Calculated properties

Compound & System & Functional & Remark & Result \\
\hline
amorphous oxide with a metal composition of In:Ga:Zn = 2:1:1 & O atom (bonded to 2 In and 1 Ga; 2.85 Å from the defect) at an O vacancy holding one H (charge -1; as H on metal; the missing O was bonded to 3 In and 1 Ga; nearest metals In at 1.8 Å, In at 2.4 Å, Ga at 2.6 Å, In at 3.5 Å and In at 3.6 Å) & r2SCAN meta-GGA & such values missed their lab check; a learned potential made the glass; it may ionize in a larger cell; metals trap two of the electrons, and in HSE06 such forms are almost never as stable as charge +1; includes a lasting rearrangement of the glass & NQCC C_Q for ¹⁷O 4.91 MHz; quadrupolar asymmetry 0.31 \\
amorphous InGaZnO4 of low density (4.75 g/cm³) & O atom (bonded to 2 In, 1 Ga and 1 Zn; 3.98 Å from the defect) at interstitial H (charge +1; as a hydroxyl; nearest metals Zn at 2.5 Å, In at 2.6 Å, Ga at 2.6 Å, Zn at 2.6 Å and Zn at 2.8 Å) & r2SCAN meta-GGA & such values missed their lab check; a learned potential made the glass; includes a lasting rearrangement of the glass; the sign means little, as η is near 1 & NQCC C_Q for ¹⁷O 2.45 MHz; quadrupolar asymmetry 0.95 \\
amorphous oxide with a metal composition of In:Ga:Zn = 3:1:1 & O atom (bonded to 1 In and 3 Zn at 1.92 to 2.14 Å), defect-free, quenched sample 1 & LAK on r2SCAN geometries & such values missed their lab check; a learned potential made the glass & NQCC C_Q for ¹⁷O 0.87 MHz \\
amorphous oxide with a metal composition of In:Ga:Zn = 1:3:2 & O atom (bonded to 4 Zn; 2.43 Å from the defect) at an O vacancy (charge 0; the missing O was bonded to 1 In, 1 Ga and 2 Zn; nearest metals Ga at 1.5 Å, Zn at 1.5 Å, Zn at 2.3 Å, In at 2.7 Å and Ga at 3.4 Å) & LAK on r2SCAN geometries & such values missed their lab check; a learned potential made the glass & NQCC C_Q for ¹⁷O 2.65 MHz \\
amorphous Ga-Zn-O with Ga:Zn = 2:1 & O atom (bonded to 2 Ga and 1 Zn; 2.42 Å from the defect) at an O vacancy holding one H (charge -1; as H on metal; the missing O was bonded to 2 Ga and 1 Zn; nearest metals Ga at 1.3 Å, Ga at 2.0 Å, Zn at 2.1 Å, Ga at 3.1 Å and Ga at 3.3 Å) & HSE06 on r2SCAN geometries & such values missed their lab check; a learned potential made the glass; metals trap two of the electrons, and in HSE06 such forms are almost never as stable as charge +1 & NQCC C_Q for ¹⁷O 4.42 MHz \\
amorphous oxide with a metal composition of In:Ga:Zn = 5:1:3 & O atom (bonded to 3 In and 1 Zn; 2.77 Å from the defect) (the highest in coupling of 3 such) at interstitial H (charge -1; as H on metal; nearest metals In at 2.0 Å, In at 2.0 Å, Zn at 2.4 Å, Zn at 2.8 Å and In at 3.6 Å) & LAK on r2SCAN geometries & such values missed their lab check; a learned potential made the glass; usually not the lowest form at this charge & NQCC C_Q for ¹⁷O 2.41 MHz \\
amorphous In-Zn-O with In:Zn = 1:1 & O atom (bonded to 1 In and 2 Zn; 3.16 Å from the defect) at an O vacancy holding one H (charge +1; as H on metal; the missing O was bonded to 1 In and 3 Zn; nearest metals Zn at 1.9 Å, In at 1.9 Å, Zn at 2.1 Å, Zn at 2.6 Å and Zn at 3.3 Å) & r2SCAN meta-GGA & such values missed their lab check; a learned potential made the glass & NQCC C_Q for ¹⁷O 4.59 MHz; quadrupolar asymmetry 0.59 \\
amorphous In-Ga-Zn oxide (In:Ga:Zn = 1:2:1) & O atom (bonded to 1 In and 3 Ga at 1.87 to 2.16 Å), defect-free, quenched sample 1 & r2SCAN with semicore states & such values missed their lab check; a learned potential made the glass & NQCC C_Q for ¹⁷O 2.66 MHz \\